a free-standing (001) film of 6 cation layers cut from polar orthorhombic (Pca21) HfO2 (polar axis c, with 1 × (O replaced by N on the positive face and O replaced by F on the negative face) per 26 Å² cell) was studied in r2SCAN+rVV10 (remark: the same calculation in HSE06 missed its lab check; the k-mesh can miss a band edge), where its bulk-referenced IP on the positive side of the polarization equals 7.42 eV and its E_vac − E_VBM(bulk) at the negative polar surface equals 7.76 eV. The reaction Si-O + H2O → Si-OH + H-O of one molecule with one Si-O bond in glassy Si₂N₂O (local environment of one bond selected as typical: 1.61 Å long, 3 O and 1 N on the attacked Si, 2 Si on the outgoing O, whose other bond lies at 122° to it, in the pre-reaction complex) was studied in r2SCAN+rVV10 (remark: a learned potential made the glass), where its net Bader charge of the silicon atom under attack equals 3.23 e, its Bader charge on the leaving O atom equals -1.64 e, its net atomic charge of the molecule's O from Bader analysis equals -1.30 e and its partial charge (Bader) on the transferred H equals 0.61 e.